First-principles data

* dried amorphous SiO2, with strained, exposed Si and 1.4 free OH per nm², Cl atom (bonded to Al; one of 3 alike) of intact adsorbed AlCl3, coverage 0.69 per nm²: r²SCAN ΔSCF on r²SCAN+rVV10 geometries (remark: not checked against measurements; one small patch, and a learned potential made the glass; the surface is metastable, as it has a lower form; at best metastable, as a reacted form is lower) Cl 2p3/2 binding energy shift relative to Cl bonded to Al in gas-phase AlCl3 -1.89 eV, initial-state component of the Cl 2p3/2 binding energy shift with respect to Cl bound to Al in gaseous AlCl3 -0.97 eV, Cl 2p3/2 final-state shift (screening part only) vs. Al-bonded Cl in AlCl3(g) -0.92 eV
* bare amorphous InGaZnO4, Cl atom (bonded to In) of intact adsorbed InCl3, coverage 0.86 per nm²: r²SCAN ΔSCF on r²SCAN+rVV10 geometries (remark: not checked against measurements; one small patch, and a learned potential made the glass) Cl 2p3/2 binding energy shift relative to Cl bonded to In in gas-phase InCl3 -1.76 eV, initial-state component of the Cl 2p3/2 binding energy shift with respect to Cl bound to In in gaseous InCl3 -0.65 eV, Cl 2p3/2 final-state shift (screening part only) vs. In-bonded Cl in InCl3(g) -1.11 eV
* adsorbate-free CoSi2(111) cut to expose an intact Si-Co-Si sandwich layer, Cl atom (bonded to Si; one of 2 alike) of intact adsorbed SiCl2, coverage 0.91 per nm²: r²SCAN ΔSCF on r²SCAN+rVV10 geometries (remark: not checked against measurements) ΔEB(Cl 2p3/2) relative to Si-bonded Cl in SiCl2 gas with the surface's pre-adsorption work function added -1.93 eV, initial-state Cl 2p3/2 chemical shift referenced to Si-bonded Cl in the free SiCl2 molecule, after adding the surface's pre-adsorption work function 0.29 eV, Cl 2p3/2 BE shift due to final-state effects, referenced to Cl bound to Si in SiCl2 vapor (WF of the adsorbate-free surface added to the BE) -2.22 eV
* bare (010) surface of NiSi (space group Pnma, b < a and b < c), Cl atom (bonded to Si of the surface) of reacted ClF3 (split into Cl (on Si) and 3 × F (on Si)), coverage 0.89 per nm²: r²SCAN ΔSCF on r²SCAN+rVV10 geometries (remark: not checked against measurements; the thin slab distorts; the surface is metastable, as it has a lower form; other products may be lower) chlorine 2p3/2 core-electron binding energy shift (ΔCEBE) from Cl bonded to 3 F in gaseous ClF3, after addition of the work function of the surface without adsorbate -9.67 eV, initial-state contribution to ΔCEBE(Cl 2p3/2) w.r.t. Cl bonded to 3 F in an isolated ClF3 molecule, with the work function φ of the adsorbate-free slab added -6.37 eV, screening contribution to the Cl 2p3/2 binding energy shift with respect to Cl bound to 3 F in gaseous ClF3, with the work function of the adsorbate-free surface added -3.30 eV
* 0.25 ML O(hcp)/Ru(0001)-(2×2), Cl atom (bonded to Al, and to Ru of the surface) of intact adsorbed AlCl3, coverage 0.99 per nm²: r²SCAN ΔSCF on r²SCAN+rVV10 geometries (remark: not checked against measurements) ΔEB(Cl 2p3/2) relative to Al-bonded Cl in AlCl3 gas with the surface's pre-adsorption work function added -2.44 eV, initial-state Cl 2p3/2 chemical shift referenced to Al-bonded Cl in the free AlCl3 molecule, after adding the surface's pre-adsorption work function 0.31 eV, Cl 2p3/2 BE shift due to final-state effects, referenced to Cl bound to Al in AlCl3 vapor (WF of the adsorbate-free surface added to the BE) -2.75 eV
* pristine W(110), Cl atom (in Cl4Ta; bonded to Ta) of reacted TaCl5 (split into Cl4Ta (on W) and Cl (on W)), coverage 0.88 per nm²: PBEsol ΔSCF on r²SCAN+rVV10 geometries (remark: not checked against measurements; other products may be lower) Cl 2p3/2 binding energy plus the adsorbate-free surface's work function, minus the mean 2p3/2 binding energy of the inequivalent Cl atoms bonded to Ta in gaseous TaCl5 -2.56 eV
* bare amorphous Al2O3 substrate, Cl atom (in Cl3Ti; bonded to Ti, and to Al of the surface) of reacted TiCl4 (split into Cl3Ti (on Al and O) and Cl (on Al)), coverage 0.90 per nm²: HSE06 ΔSCF on r²SCAN+rVV10 geometries (remark: not checked against measurements; one small patch, and a learned potential made the glass; other products may be lower) Cl 2p3/2 binding energy shift relative to Cl bonded to Ti in gas-phase TiCl4 -0.14 eV
* bare C54-TiSi2(001), Cl atom (in Cl3Ti; bonded to Ti, and to Ti of the surface; one of 3 alike) of reacted TiCl4 (split into Cl3Ti (on Si and Ti) and Cl (on Ti)), coverage 0.64 per nm²: r²SCAN ΔSCF on r²SCAN+rVV10 geometries (remark: not checked against measurements; the thin slab distorts; the surface is metastable, as it has a lower form; other products may be lower) ΔEB(Cl 2p3/2) relative to Ti-bonded Cl in TiCl4 gas with the surface's pre-adsorption work function added -2.98 eV, initial-state Cl 2p3/2 chemical shift referenced to Ti-bonded Cl in the free TiCl4 molecule, after adding the surface's pre-adsorption work function -0.81 eV, Cl 2p3/2 BE shift due to final-state effects, referenced to Cl bound to Ti in TiCl4 vapor (WF of the adsorbate-free surface added to the BE) -2.17 eV
* clean (100) surface of silicon with p(2×2) ordering of buckled dimers, Cl atom (bonded to Si of the surface) of the adsorbed product of the step HfCl4 → HfCl3* + Cl*, coverage 0.85 per nm²: PBEsol ΔSCF on r²SCAN+rVV10 geometries (remark: not checked against measurements; the product may have lower forms) Cl 2p3/2 binding energy shift relative to Cl bonded to Hf in gas-phase HfCl4 -2.19 eV
* Ir(111) with one fcc-bound O atom per four top-layer Ir atoms (2×2 periodicity), Cl atom (in Cl2Si; bonded to Si) of reacted SiHCl3 (split into Cl2Si (on Ir and O), H (on O) and Cl (on Ir)), coverage 0.98 per nm²: PBEsol ΔSCF on r²SCAN+rVV10 geometries (remark: not checked against measurements; other products may be lower) ΔEB(Cl 2p3/2) relative to Si-bonded Cl in SiHCl3 gas with the surface's pre-adsorption work function added -1.91 eV
* pristine Mo(110), Cl atom (bonded to 3 Mo of the surface) of reacted HfCp2Cl2 (split into C10H9ClHf (on Mo), H (on Mo) and Cl (on Mo)), coverage 0.89 per nm²: RPBE ΔSCF on r²SCAN+rVV10 geometries (remark: not checked against measurements; other products may be lower) core-level Cl 2p3/2 binding-energy shift (relative to Cl bonded to Hf in gaseous HfCp2Cl2, after adding the adsorbate-free surface's work function) -0.31 eV
* bare cubic TaN(100), distorted, Cl atom (bonded to Ta of the surface) of reacted SiMe3Cl (split into C3H9Si (on Ta) and Cl (on Ta)), coverage 0.65 per nm²: PBEsol ΔSCF on r²SCAN+rVV10 geometries (remark: not checked against measurements; the thin slab distorts; the surface is metastable, as it has a lower form; the slab is probably too thin, so it may be 0.4 eV off; other products may be lower) core-level Cl 2p3/2 binding-energy shift (relative to Cl bonded to Si in gaseous SiMe3Cl, after adding the adsorbate-free surface's work function) -3.40 eV